Ba2GaAsTe5 in Pnma, no. 62; r2SCAN+rVV10; modulus of rigidity (G): 15.0 GPa; Young's modulus E: 37.7 GPa; Poisson's ratio: 0.26; mass density: 5.59 g cm⁻³; bulk modulus (K): 25.9 GPa; A^U: 0.79
La2Pd4CuSn3 in P-4m2, no. 115; DFT-r2SCAN; closest Pd–Sn contact distance: 2.60 angstrom; closest Pd–Cu contact distance: 2.61 angstrom; closest La–Cu contact distance: 3.42 angstrom